DFT results

| compound | method | remark | result |
|---|---|---|---|
| P4/mmm TiAl(001) on P-3m1 CaCd2As2(10-11) | r2SCAN+rVV10 | this method failed a lab check: work of separation | ideal work of separation (W_sep) 2.85 J/m² |
| CuAu(101)/Sc-terminated ScB2(11−21) (aluminium diboride type) interface | r2SCAN+rVV10 | - | separation work 2.49 J/m²; work of adhesion W_ad (at most 2γ_metal) 2.49 J/m²; contact angle 40 degrees; interface spacing 1.78 Å |